Compound & Symmetry & Method & ΔE$_{mix}$ vs. Pm$\bar{3}$m Co$_2$FeSi and Pm$\bar{3}$m Co$_2$FeGe [meV/atom] & Poisson's ratio from the Hill-averaged bulk and shear moduli & Longitudinal sound speed in the polycrystalline material [km s⁻¹] & Transverse acoustic velocity v$_T$ in polycrystalline form [km s⁻¹] & Debye temperature Θ$_D$ from the average sound velocity [K] \\
\hline
Fe$_4$Co$_8$SiGe$_3$ & Pm$\bar{3}$m & PET-OMat-S (machine-learned potential) & 5.752 & 0.324 & 5.497 & 2.808 & 413.1 \\